PBE0 predicts that rhombohedral Mg8Sc15CrO32 [R-3m] has a density of 3.60 g/cc and an energy above the lowest-energy combination of other phases of 39 meV atom⁻¹. r²SCAN+rVV10 predicts that LaGaTeO6 [P-31c] has a magnetic moment of 0.0 μ_B/atom. r²SCAN+rVV10 gives the (0001) surface of InSb2Te4 [R-3m] a vacuum work function of 4.7 eV. r²SCAN+rVV10 gives the (010) facet of orthorhombic Ge4Se9 [Pca21] a specific surface energy of 0.4 J/m². GGA-PBEsol predicts that L12 FePt3 has a magnetic moment of 0.0 μ_B/atom. Experimentally, FePt3 (disordered fcc, Fm-3m) has a saturation moment per atom of 1 μB (disordered by cold working, low temperature). r²SCAN gives the (100) facet of monoclinic Ag2HgGeTe2S2 [C2] (remark: on (100), next to Ag and S) an energy barrier for dissociating gaseous H2 on the surface (r²SCAN) of 1.385 eV, a r2SCAN dissociative adsorption energy of H2 (adjacent fragments) of 1.23 eV and a r2SCAN saddle-point energy for H2 dissociation of 1.39 eV. the study of adsorption in HSE06+D4 (starting from r²SCAN's structures) gives the (21-30) facet of hexagonal La3BeInS7 [P63] a HSE06-D4 adsorption energy of CO of -0.53 eV. r²SCAN gives cubic Sm3Rh8Sn4 [Fm-3m] a volume per atom of 19 Å³ per atom. r²SCAN, against HSE06's band edges gives Pd_Y in scheelite-type YVO4 [I41/a] a donor transition level below the conduction band minimum of 2.83 eV, an acceptor transition level relative to the valence band maximum of 1.82 eV and an ionisation energy of the defect's deepest level with respect to the closer band edge of 1.82 eV. HSE06 predicts that orthorhombic Ca7SnN6 [Ibam] has a volume per atom of 17 Å³ per atom. HSE06 gives orthorhombic KLa2CuSe4 [Cmcm] a computed minimum direct band gap of 1.88 eV and a computed band gap including spin-orbit coupling of 1.72 eV. BEEF-vdW, on RPBE's structures gives the (001) facet of monoclinic ZrCu [Cm] an energy of adsorption E_ad of oxygen at the BEEF-vdW level of -2.78 eV. r²SCAN gives B_i in orthorhombic MgPt5 [Cmmm] a B binding energy (one added atom) of 0.39 eV, a change in cell volume induced by one extra boron atom of 10.8 Å³ and a difference in total cell magnetic moment (with minus without one interstitial B atom) of 0.00 μ_B. r²SCAN+rVV10 gives the (100) surface of Ag2SiTe2Se [Imm2] a VBM depth below vacuum of 5.1 eV. r²SCAN+rVV10 predicts that tetragonal Ag4Cd [I4/m] has a bulk modulus B of 106 GPa. r²SCAN predicts that orthorhombic La5IrSb2 [Pnma] has an E_f of -1.1 eV per atom. GGA-PBEsol gives Ni3Sn-type ZrNi3 an E_f of -0.5 eV per atom. r²SCAN gives ErVO3 [Pnma] a volume per atom of 11 Å³ per atom. r²SCAN predicts that Zr3SnO7 [P21] has an E_f of -3.2 eV per atom. r²SCAN+rVV10 gives Zn3TeSe2 [Imm2] a magnetic moment of 0.0 μ_B/atom. r²SCAN gives monoclinic LaGeSe3 [P21/c] an E_f of -1.3 eV per atom. r²SCAN+rVV10 gives fluorite CaF2 a density of 3.27 g/cc, an energy above the lowest-energy combination of other phases of -1353 meV atom⁻¹ and a cohesive energy (E_coh) of 5.61 eV per atom. Experimentally, CaF2 (Fm-3m) has a density of 3.18 g/cm³ (natural) and a cohesive energy of 1548 kJ/mol. r²SCAN gives monoclinic AgNb3O8 [P21/c] a bulk modulus B of 121 GPa. HSE06 predicts that monoclinic MgCd2Te3 [Cc] has a computed minimum direct band gap of 2.07 eV, a computed band gap including spin-orbit coupling of 1.78 eV, a density of 5.02 g/cc and an energy above the lowest-energy combination of other phases of 3 meV atom⁻¹.